Computed values

pair of bare Cu(111) and, as its reference, amorphous SiO<sub>2</sub> with 4.1 OH/nm², initial uptake of isopropoxodimethylaluminium after the inhibitor acetylacetone (enol) (100 Pa; a full layer wherever it stays), P<sub>prec</sub> = 10 Pa
functional: transition-state theory on optB88-vdW//r²SCAN+rVV10 (no better than guessing on published processes)
remark: r2SCAN+rVV10 missed its lab check on sticking probabilities; first steps on ideal surfaces, not a film's selectivity; one patch of a glass that a learned potential made; the reference surface relaxed to a lower form; the slab has a lower form; this approach missed its lab check on selectivity; uptake on Cu(111) is rough; uptake on SiO2 may be too high
base-10 logarithm of the uptake rate on Cu(111) relative to SiO<sub>2</sub> at 150 °C: -0.1
base-10 logarithm of the uptake rate on Cu(111) relative to SiO<sub>2</sub> at 250 °C: -0.6